We ran PBE on Cs$_{2}$CrO$_{4}$ (caesium chromate) (C2/m) and found that its heat of formation is -2.0 eV per atom. Measurements on Cs2CrO4 (Pnma) find a formation enthalpy of -341.57 kcal/mol, or -2.116 eV/atom (298 K).
When Pt1 Sn1 Y1 (Pnma) is calculated with r2SCAN, the heat of formation is -1.2 eV per atom.